DFT results

grain-boundary Ga in fcc Cu (Σ17 symmetric tilt, (410) plane, [001] axis) (replacing the least crowded copper atom, one solute atom for every 0.79 nm²) was studied in r2SCAN (remark: this method missed its lab check), where its energy change on moving the solute from a substitutional site in bulk Cu to the segregation site equals -0.15 eV.
Within r2SCAN, Pd at the coincidence interface of Cu(111) with N-terminated wurtzite AlN(000-1) (one solute atom per 0.72 nm², matched at 13:9 surface cells, rotated by 13.9°, AlN strained by -2.2% and -2.2%) (remark: not checked against measurements; an idealized interface, with no sites tried inside the AlN; the cell's two interfaces act on each other across the thin layer) is found to have a segregation energy at the preferred site with respect to the substitutional position in bulk Cu (negative = exothermic) of -0.05 eV.
yttrium at the coincidence-lattice interface of copper (111) with the oxygen-terminated (0001) face of α-quartz SiO$_{2}$ (one solute atom per 0.66 nm², with SiO$_{2}$ strained 2.8% and 2.8% to fit a 4:1 surface-cell match at 0° rotation) was studied in r2SCAN (remark: not checked against measurements; an idealized interface, with no sites tried inside the SiO2; may depend strongly on the coverage), where its segregation energy at the preferred site with respect to the substitutional position in bulk Cu (negative = exothermic) equals -5.37 eV.
scandium segregated at the Cu(111)∥Ru(0001) coincidence interface (one impurity atom per 0.72 nm², near-coincidence match of 13:12 surface cells, in-plane rotation 16.1°, misfit accommodated by straining the ruthenium -2.7% and -2.7%) was studied in PBEsol (remark: not checked against measurements; an idealized interface, with no sites tried inside the Ru), where its segregation energy at the preferred site with respect to the substitutional position in bulk Cu (negative = exothermic) equals -0.65 eV.
Within r2SCAN+rVV10, Mn at the coincidence interface of Cu(111) with two sheets of 2H-MoS2 (most compressed Cu site substituted (one solute per 1.04 nm²), 19:12 commensurate cells, misorientation 6.6°, MoS$_{2}$ strains -0.2% and -0.2%) (remark: not checked against measurements; an idealized interface, with no sites tried inside the MoS2) is found to have an energy change on moving the solute from a substitutional site in bulk Cu to the segregation site of 0.06 eV.